DFT results

optB88-vdW//rev-vdW-DF2 gives the reaction Ru(acac)* → Ru* + acac* on Ru(0001) (acac: acetylacetonate) (remark: the same calculation in rev-vdW-DF2 missed its lab check) an energy barrier for the surface reaction from the adsorbed initial state of 0.67 eV.

optB88-vdW//rev-vdW-DF2 predicts that the reaction Al(N(CH3)2)2(Cp)* → Al(N(CH3)2)(Cp)* + N(CH3)2* on Al-terminated RuAl(100) (remark: the same calculation in rev-vdW-DF2 missed its lab check) has an energy barrier for the surface reaction from the adsorbed initial state of 0.81 eV and a transition-state energy relative to the gas-phase reactant of -2.40 eV.

rev-vdW-DF2 gives the reaction NiCp(NO)* → Ni(NO)* + (Cp)* on Ni/Si-terminated NiSi(111) (remark: this method missed its lab check; DFT didn't follow the whole path) an energy barrier for the surface reaction from the adsorbed initial state of 1.15 eV and a transition-state energy relative to the gas-phase reactant of -1.62 eV.

r2SCAN+rVV10//rev-vdW-DF2 predicts that SiH2CH3* → SiHCH3* + H* on the Si-terminated NiSi2(111) surface (remark: the same calculation in rev-vdW-DF2 missed its lab check) has an energy barrier for the surface reaction from the adsorbed initial state of 0.85 eV.

RPBE//rev-vdW-DF2 predicts that the reaction Ir(EtCp)(cod)* → Ir(cod)* + (EtCp)* on Ir(211) (cod: 1,5-cyclooctadiene) has an energy barrier for the surface reaction from the adsorbed initial state of 0.15 eV and a transition-state energy relative to the gas-phase reactant of -0.46 eV.

r2SCAN+rVV10//rev-vdW-DF2 predicts that O2_ads → 2 O_ads on MoSi2(112) (tetragonal, Si-terminated, O precoverage 12.1 nm⁻²) (1.24 nm² of surface per periodic cell) (remark: the same calculation in rev-vdW-DF2 missed its lab check on clean surfaces' barriers; the surface itself rearranges; it may split as it lands; the layer has a lower arrangement that the search missed; the layer rearranges into a higher form than its reference, and a lower one may exist; may include a further rebuilding of the surface; the path may rise further; only an estimate, as no saddle converged) has an energy barrier for the surface reaction from the adsorbed initial state of 0.78 eV.

RPBE//rev-vdW-DF2 gives dissociation of adsorbed SiCl2CH3 into adsorbed SiClCH3 and an adsorbed Cl atom on Si-terminated IrSi(011) (axes b < a < c) an energy barrier for the surface reaction from the adsorbed initial state of 0.05 eV.

rev-vdW-DF2 gives the reaction CH2CHO* → CHCHO* + H* on Cu(111) (remark: this method missed its lab check) an energy barrier for the surface reaction from the adsorbed initial state of 1.11 eV.

rev-vdW-DF2 predicts that RhF5* → RhF4* + F* on Rh(111) (remark: this method missed its lab check) has an energy barrier for the surface reaction from the adsorbed initial state of 0.43 eV.

rev-vdW-DF2 predicts that CC(O)O* → CO2* + C* on Mo(110) (remark: this method missed its lab check) has an energy barrier for the surface reaction from the adsorbed initial state of 1.01 eV.

r2SCAN+rVV10//rev-vdW-DF2 predicts that SiFCH3(ads) → CH3(ads) + SiF(ads) on Si-terminated t-WSi2(112) (remark: the same calculation in rev-vdW-DF2 missed its lab check) has an energy barrier for the surface reaction from the adsorbed initial state of 1.22 eV.

RPBE//rev-vdW-DF2 predicts that the reaction CHNH2* → CHNH* + H* on N-terminated ε-TaN(10-11) has an energy barrier for the surface reaction from the adsorbed initial state of 0.89 eV.

rev-vdW-DF2 gives the reaction W((CH3)3CN)2(CH3NCH2)(N(CH3)2)* → W((CH3)3CN)2(N(CH3)2)* + CH3NCH2* on W(110) (remark: this method missed its lab check; the barrier may be too low, as DFT didn't follow the whole path; an earlier saddle may be higher) an energy barrier for the surface reaction from the adsorbed initial state of 0.36 eV.

r2SCAN+rVV10//rev-vdW-DF2 predicts that AlH(CH3)2(ads) → AlH(CH3)(ads) + CH3(ads) on Al-terminated theta-CuAl2(001) (remark: the same calculation in rev-vdW-DF2 missed its lab check) has an energy barrier for the surface reaction from the adsorbed initial state of 0.10 eV and a transition-state energy relative to the gas-phase reactant of -1.61 eV.

r2SCAN+rVV10//rev-vdW-DF2 gives the reaction COOH* → CO2* + H* on Al/Ni-terminated NiAl(110) (remark: the same calculation in rev-vdW-DF2 missed its lab check) an energy barrier for the surface reaction from the adsorbed initial state of 0.95 eV.

r2SCAN+rVV10//rev-vdW-DF2 predicts that the reaction cyclo[CH(SiCl3)CHCHCHCH]* → cyclo[CH(SiCl2)CHCHCHCH]* + Cl* on Co/Si-terminated CoSi2(110) (remark: the same calculation in rev-vdW-DF2 missed its lab check) has an energy barrier for the surface reaction from the adsorbed initial state of 0.80 eV and a transition-state energy relative to the gas-phase reactant of -1.01 eV.

r2SCAN+rVV10//rev-vdW-DF2 gives the dissociation step *Ti(NH)Br4 → *TiBr4 + *NH on the (100) facet of TiN terminated by both N and Ti (remark: the same calculation in rev-vdW-DF2 missed its lab check) an energy barrier for the surface reaction from the adsorbed initial state of 2.27 eV.

r2SCAN+rVV10//rev-vdW-DF2 gives SiClI3(a) → SiClI2(a) + I(a) on the Si-terminated (111) face of TiSi2, Strukturbericht C54 (remark: the same calculation in rev-vdW-DF2 missed its lab check) an energy barrier for the surface reaction from the adsorbed initial state of 0.25 eV and a transition-state energy relative to the gas-phase reactant of -0.43 eV.

RPBE//rev-vdW-DF2 predicts that the surface reaction Mo(NH)F2(ads) → Mo(NH)F(ads) + F(ads) on the Mo/N-terminated (001) plane of β-Mo2N has an energy barrier for the surface reaction from the adsorbed initial state of 0.56 eV.

r2SCAN+rVV10//rev-vdW-DF2 predicts that SiCl3CH3* -> SiCl2CH3* + Cl* on δ-Ni2Si(100) with Ni termination, in the b < a < c setting (remark: the same calculation in rev-vdW-DF2 missed its lab check) has an energy barrier for the surface reaction from the adsorbed initial state of 0.59 eV and a transition-state energy relative to the gas-phase reactant of -0.67 eV.

rev-vdW-DF2 gives the reaction SiCl3CH3* → CH3* + SiCl3* on Si-terminated NbSi2(10-12) (remark: this method missed its lab check; a lower path, on which other bonds change too, may exist; only an estimate, as no saddle converged) an energy barrier for the surface reaction from the adsorbed initial state of 1.47 eV and a transition-state energy relative to the gas-phase reactant of 1.04 eV.

rev-vdW-DF2 gives the dissociation step *AlH(CH3)F → *AlHF + *CH3 on the (110) facet of RhAl terminated by both Al and Rh (remark: this method missed its lab check) an energy barrier for the surface reaction from the adsorbed initial state of 0.77 eV and a transition-state energy relative to the gas-phase reactant of -1.95 eV.

r2SCAN+rVV10//rev-vdW-DF2 gives Al(N(CH3)2)2Cl* dissociation to Al(N(CH3)2)Cl* + N(CH3)2* on the Al/Ir termination of IrAl(110) (remark: the same calculation in rev-vdW-DF2 missed its lab check) an energy barrier for the surface reaction from the adsorbed initial state of 0.87 eV and a transition-state energy relative to the gas-phase reactant of -2.32 eV.

RPBE//rev-vdW-DF2 gives the elementary step CHCCHCHCC* → CHCCH* + CHCC* on Si-terminated PtSi(011) (b < a < c setting) an energy barrier for the surface reaction from the adsorbed initial state of 2.63 eV.